Computed values

According to LAK on r2SCAN geometries, a Zn atom (neighbours O at 1.90, 1.94 and 2.01 Å; nearest metal Ga at 2.86 Å; 1.89 Å from the defect) at an O vacancy holding one H (charge 0; as H on metal; the missing O was bonded to 1 Ga and 2 Zn; nearest metals Ga at 1.6 Å, Zn at 1.9 Å, Zn at 1.9 Å, Zn at 2.9 Å and Ga at 3.2 Å) in amorphous gallium zinc oxide with an atomic Ga:Zn ratio of 1:5 (remark: not checked against measurements; a learned potential made the glass; it may ionize in a larger cell; the isotropic part lacks core polarization; this form is never the stable one in HSE06) has an isotropic ⁶⁷Zn hyperfine coupling of 116 MHz, a principal ⁶⁷Zn hyperfine value (smallest in size) of 107 MHz, a principal ⁶⁷Zn hyperfine value (middle in size) of 109 MHz and a principal ⁶⁷Zn hyperfine value (largest in size) of 131 MHz.